Calculated properties

MnFe2Sn (P4/mmm) | SevenNet-0 (machine-learned potential) (remark: doubtful: it relaxed to a cell whose proportions differ from the given one's by over 8%) | bulk modulus: 121 GPa
Zr4TiSe5 (C2/m) | SevenNet-0 (machine-learned potential) | bulk modulus: 79 GPa
YPd5Se (P4/mmm) | MACE-MPA-0 (machine-learned potential) | bulk modulus: 114 GPa
PoSe2 (C2/m) | r2SCAN+D3(BJ) | bulk modulus: 28 GPa